We ran r²SCAN ΔSCF on r²SCAN+rVV10 geometries on a Sn atom (bonded to 4 N, and to Ni of the surface) of intact adsorbed Sn(NMe2)4 on clean NiAl(110) surface (coverage 1.08 per nm²) (remark: its lab check passed, but had no case like this; partly dissociated, with a bond stretched by over 18%; its calibration, in a metal, may not carry over) and found that its core-level Sn 3d5/2 binding energy (from the Fermi level, calibrated to one measured line) is 485.86 eV.

When an added Sn atom (bonded to 6 O at 2.03 to 2.12 Å; 6.6 Å into the amorphous In3GaZn2O8 from the interface) at Sn on In's site with added H (charge +2; 7.1 Å into the amorphous In3GaZn2O8 from the interface) in a stack of a-Al$_{2}$O$_{3}$ on a-In$_{3}$GaZn$_{2}$O$_{8}$ is calculated with r²SCAN ΔSCF on HSE06 geometries (remark: atoms' shifts narrowly missed their lab check; one small model of the interface), the core-level Sn 3d5/2 binding energy (from the valence band maximum of amorphous In3GaZn2O8, calibrated to one measured line) is 485.29 eV.

We ran r²SCAN ΔSCF on r²SCAN+rVV10 geometries on a Sn atom (in C6H18N3Sn; bonded to 3 N, and to Ge of the surface) of reacted Sn(NMe2)4 (split into C6H18N3Sn (on Ge) and C2H6N (on Si)) on Si0.5Ge0.5(100)-(2×1), with one H on each dimer atom (coverage 0.82 per nm²) (remark: its lab check passed, but had no case like this; one random arrangement of the alloy; its calibration, in a metal, may not carry over; other products may be lower) and found that its core-level Sn 3d5/2 binding energy (from the vacuum level of the adsorbate-free surface, calibrated to one measured line) is 490.35 eV.

We ran RPBE ΔSCF on r²SCAN+rVV10 geometries on a Sn atom (in C6H18N3Sn; bonded to 3 N, and to Rh of the surface) of reacted Sn(NMe2)4 (split into C6H18N3Sn (on Rh) and C2H6N (on Rh)) on adsorbate-free Rh(111) (coverage 1.01 per nm²) (remark: its lab check passed, but had no case like this; its calibration, in a metal, may not carry over; other products may be lower) and found that its core-level Sn 3d5/2 binding energy (from the Fermi level, calibrated to one measured line) is 485.56 eV.

We ran r²SCAN ΔSCF on r²SCAN+rVV10 geometries on a Sn atom (bonded to 4 N) of gaseous tetrakis(dimethylamido)tin (Sn(NMe2)4) (isolated molecule) (remark: its calibration, in a metal, may not carry over) and found that its core-level Sn 3d5/2 binding energy (from the vacuum level, calibrated to one measured line) is 491.48 eV.

We ran PBEsol ΔSCF on r²SCAN+rVV10 geometries on a surface Sn atom (bonded to 5 O, and to Cl of the adsorbate; 1.5 Å below the adsorbate-free surface's top heavy atom; one of 2 alike) beside the adsorbed product of the step HfCl4 → HfCl3* + Cl* on clean rutile SnO$_{2}$(110) (coverage 0.78 per nm²) (remark: its lab check passed, but had no case like this; its calibration, in a metal, may not carry over; the product may have lower forms) and found that its core-level Sn 3d5/2 binding energy (from the vacuum level of the adsorbate-free surface, calibrated to one measured line) is 493.08 eV.

When a Sn atom (bonded to 4 N, and to 2 Ru of the surface) of intact adsorbed Sn(NMe2)4 on adsorbate-free Ru(0001) (coverage 0.99 per nm²) is calculated with r²SCAN ΔSCF on r²SCAN+rVV10 geometries (remark: its lab check passed, but had no case like this; partly dissociated, with a bond stretched by over 18%; its calibration, in a metal, may not carry over; at best metastable, as a reacted form is lower), the core-level Sn 3d5/2 binding energy (from the Fermi level, calibrated to one measured line) is 485.17 eV.

When a Sn atom (bonded to 4 N, and to 2 O of the surface) of intact adsorbed Sn(NMe2)4 on 0.5 ML O(3-fold hollow)/Mo(110)-(2×1) (coverage 0.89 per nm²) is calculated with PBEsol ΔSCF on r²SCAN+rVV10 geometries (remark: its lab check passed, but had no case like this; its calibration, in a metal, may not carry over), the core-level Sn 3d5/2 binding energy (from the Fermi level, calibrated to one measured line) is 485.95 eV.

We ran HSE06 ΔSCF on r²SCAN+rVV10 geometries on a Sn atom (in Cl3H2HfO3Sn; bonded to 3 O, and to 2 O of the surface) of the adsorbed product of the step Sn-O-H* + HfCl4 → Sn-O-HfCl3* + HCl (earlier: SnCl4 binds at O-H and loses Cl as HCl, then H2O replaces the grafted group's Cl with OH, releasing HCl (three times)) on α-cristobalite SiO$_{2}$(101) surface with 4.9 single silanol groups per nm² (coverage 0.61 per nm²) (remark: its lab check passed, but had no case like this; its calibration, in a metal, may not carry over; the product may have lower forms) and found that its core-level Sn 3d5/2 binding energy (from the vacuum level of the adsorbate-free surface, calibrated to one measured line) is 493.97 eV.

When a Sn atom (in C8H25N4Sn; bonded to 4 N, and to 2 O of the surface) of reacted Sn(NMe2)4 (turned into C8H25N4Sn (with H from the slab, on Hf and O)) on hydroxylated monoclinic HfO2(-111), with 2.3 terminal OH and 2.3 bridging OH per nm² (coverage 0.76 per nm²) is calculated with PBEsol ΔSCF on r²SCAN+rVV10 geometries (remark: its lab check passed, but had no case like this; its calibration, in a metal, may not carry over; other products may be lower), the core-level Sn 3d5/2 binding energy (from the vacuum level of the adsorbate-free surface, calibrated to one measured line) is 491.65 eV.

We ran HSE06 ΔSCF on an added Sn atom (bonded to 5 O at 1.97 to 2.12 Å; 2.3 Å into the amorphous InGaZn4O7 from the interface) at Sn on Zn's site with added H (charge +3; 3.3 Å into the amorphous InGaZn4O7 from the interface) in a stack of amorphous Al2O3 on amorphous InGaZn4O7 (remark: atoms' shifts narrowly missed their lab check; one small model of the interface) and found that its core-level Sn 3d5/2 binding energy (from the valence band maximum of amorphous InGaZn4O7, calibrated to one measured line) is 485.68 eV.